First-principles data

orthorhombic Ni5Pd2Co (Cmmm) by PBEsol+DMFT => largest paramagnetic-state d-shell local moment at long times 1.668 μ_B, largest instantaneous d-shell moment m_inst 1.898 μ_B
L21 Co2FeGe, -1% equibiaxial strain in (001) by PBEsol+DMFT => largest paramagnetic-state d-shell local moment at long times 2.521 μ_B, largest instantaneous d-shell moment m_inst 2.722 μ_B
Ti3Te2Se (R32), on the lattice of Zr3Te2Se by PBEsol+DMFT => largest paramagnetic-state d-shell local moment at long times 0.182 μ_B, largest instantaneous d-shell moment m_inst 1.707 μ_B, quasiparticle mass enhancement 1.339
trigonal Zr3VHfS10 (P3m1) by PBEsol+DMFT => largest paramagnetic-state d-shell local moment at long times 1.059 μ_B, largest instantaneous d-shell moment m_inst 1.926 μ_B, quasiparticle mass enhancement 1.988
Co3CuAl3 (R3m) by PBEsol+DMFT => largest paramagnetic-state d-shell local moment at long times 1.130 μ_B, largest instantaneous d-shell moment m_inst 1.736 μ_B, quasiparticle mass enhancement 2.377
Hf3VRh4 (I4/mmm) by PBEsol+DMFT => largest paramagnetic-state d-shell local moment at long times 2.515 μ_B, largest instantaneous d-shell moment m_inst 2.863 μ_B
ZrIrNiSn (R3m) by PBEsol+DMFT => largest paramagnetic-state d-shell local moment at long times 0.179 μ_B, largest instantaneous d-shell moment m_inst 0.974 μ_B, quasiparticle mass enhancement 1.314
tetragonal Au2Nb3 (I4/mmm) by PBEsol+DMFT => largest paramagnetic-state d-shell local moment at long times 0.086 μ_B, largest instantaneous d-shell moment m_inst 1.761 μ_B, quasiparticle mass enhancement 1.104
monoclinic CrZn2O4 (C2/c) by PBEsol+DMFT => largest paramagnetic-state d-shell local moment at long times 1.854 μ_B, largest instantaneous d-shell moment m_inst 2.213 μ_B
tetragonal CuMn4Hf5 (P4/mmm) by PBEsol+DMFT => largest paramagnetic-state d-shell local moment at long times 0.780 μ_B, largest instantaneous d-shell moment m_inst 2.035 μ_B, quasiparticle mass enhancement 1.462
MoMnIr6 (P-6m2) by PBEsol+DMFT (remark: not the ground state) => largest paramagnetic-state d-shell local moment at long times 2.430 μ_B, largest instantaneous d-shell moment m_inst 3.016 μ_B
rhombohedral CrLa2MgO6 (R-3), +0.8% equibiaxial strain in (0001) by PBEsol+DMFT => largest paramagnetic-state d-shell local moment at long times 1.950 μ_B, largest instantaneous d-shell moment m_inst 2.288 μ_B
tetragonal RhLaP (I4_1md) by PBEsol+DMFT => largest paramagnetic-state d-shell local moment at long times 0.064 μ_B, largest instantaneous d-shell moment m_inst 1.177 μ_B, quasiparticle mass enhancement 1.057
monoclinic FePS4 (C2/m), lattice parameters set to FePSe4 values by PBEsol+DMFT => largest paramagnetic-state d-shell local moment at long times 1.188 μ_B, largest instantaneous d-shell moment m_inst 1.835 μ_B, quasiparticle mass enhancement 4.317
MoAsO5 (C2/c), at 4 GPa by PBEsol+DMFT => largest paramagnetic-state d-shell local moment at long times 0.749 μ_B, largest instantaneous d-shell moment m_inst 1.663 μ_B, quasiparticle mass enhancement 2.025
MnFe3Pd (I4mm) by PBEsol+DMFT => largest paramagnetic-state d-shell local moment at long times 3.475 μ_B, largest instantaneous d-shell moment m_inst 3.654 μ_B
hexagonal MoZrS2Te2 (P-6m2) by PBEsol+DMFT => largest paramagnetic-state d-shell local moment at long times 0.086 μ_B, largest instantaneous d-shell moment m_inst 1.745 μ_B, quasiparticle mass enhancement 1.019
tetragonal IrCr7 (P4/mmm) by PBEsol+DMFT => largest paramagnetic-state d-shell local moment at long times 0.299 μ_B, largest instantaneous d-shell moment m_inst 2.017 μ_B, quasiparticle mass enhancement 1.295
orthorhombic PdPtCo2 (Pmmm) by PBEsol+DMFT => largest paramagnetic-state d-shell local moment at long times 1.554 μ_B, largest instantaneous d-shell moment m_inst 1.883 μ_B, quasiparticle mass enhancement 4.251
tetragonal TaRuPb2O6 (P4/mmm), -1% equibiaxial strain in (110) by PBEsol+DMFT => largest paramagnetic-state d-shell local moment at long times 0.538 μ_B, largest instantaneous d-shell moment m_inst 1.351 μ_B, quasiparticle mass enhancement 1.812
monoclinic Au4Mo (C2/m) by PBEsol+DMFT => largest paramagnetic-state d-shell local moment at long times 1.539 μ_B, largest instantaneous d-shell moment m_inst 2.364 μ_B
monoclinic RhLaBa2O6 (C2/m) by PBEsol+DMFT => largest paramagnetic-state d-shell local moment at long times 1.427 μ_B, largest instantaneous d-shell moment m_inst 1.908 μ_B
tetragonal Pd3CoTi8 (P4/mmm), +3% equibiaxial strain in (110) by PBEsol+DMFT => largest paramagnetic-state d-shell local moment at long times 0.372 μ_B, largest instantaneous d-shell moment m_inst 1.669 μ_B, quasiparticle mass enhancement 1.270
tetragonal Ru4MnSi3 (I4/mmm), lattice parameters set to MnRu4Ge3 values by PBEsol+DMFT => largest paramagnetic-state d-shell local moment at long times 3.469 μ_B, largest instantaneous d-shell moment m_inst 3.654 μ_B
rhombohedral GaV3Mn2S8 (R-3m) by PBEsol+DMFT (remark: not the ground state) => largest paramagnetic-state d-shell local moment at long times 4.259 μ_B, largest instantaneous d-shell moment m_inst 4.334 μ_B
monoclinic InCrTe4 (P2/m) by PBEsol+DMFT => largest paramagnetic-state d-shell local moment at long times 3.066 μ_B, largest instantaneous d-shell moment m_inst 3.338 μ_B
orthorhombic iron monoboride (Cmcm) by PBEsol+DMFT => largest paramagnetic-state d-shell local moment at long times 0.797 μ_B, largest instantaneous d-shell moment m_inst 1.841 μ_B, quasiparticle mass enhancement 2.288
tetragonal NiPdYBaO5 (P4mm), lattice parameters set to BaYCuNiO5 values by PBEsol+DMFT => largest paramagnetic-state d-shell local moment at long times 0.822 μ_B, largest instantaneous d-shell moment m_inst 1.479 μ_B, quasiparticle mass enhancement 3.025
rhombohedral ZnCo4Si3 (R3), -0.8% equibiaxial strain in (0001) by PBEsol+DMFT => largest paramagnetic-state d-shell local moment at long times 0.243 μ_B, largest instantaneous d-shell moment m_inst 1.337 μ_B, quasiparticle mass enhancement 1.434
tetragonal Al3Mn2Cu (P4/mmm) by PBEsol+DMFT => largest paramagnetic-state d-shell local moment at long times 2.139 μ_B, largest instantaneous d-shell moment m_inst 2.676 μ_B
monoclinic WNbGe2Si2 (C2/m), P = 10 GPa by PBEsol+DMFT => largest paramagnetic-state d-shell local moment at long times 0.100 μ_B, largest instantaneous d-shell moment m_inst 1.713 μ_B, quasiparticle mass enhancement 1.042
TiInF6 (R-3) by PBEsol+DMFT => largest paramagnetic-state d-shell local moment at long times 0.972 μ_B, largest instantaneous d-shell moment m_inst 1.196 μ_B